* Pu7PBr12 (R-3): r2SCAN+U magnetic moment per atom 2.05 μB per atom
* PbMnIrO6 (P-31c): r2SCAN+U magnetic moment per atom 0.00 μB per atom